Computed values

According to DFT (PBEsol), Ni (space group Fm-3m) (+1.5% biaxial strain in the (001) plane) has a density of states within about 0.2 eV of the Fermi level of 1.732 states/eV per atom, a mean Fermi velocity of 2.781 10⁵ m/s, a spin polarisation near the Fermi level of -79.58 % and a largest spin moment on one atom of 0.717 μB. In experiments on unstrained Ni (fcc, Fm-3m), the ordered moment is 0.6 μB (for Ni, 0 K, neutron diffraction).
According to DFT (PBE), orthorhombic ZrTaSi<sub>2</sub> (space group Pmm2) (on the lattice of TiTaSi2) has a density of states within about 0.2 eV of the Fermi level of 0.506 states/eV per atom.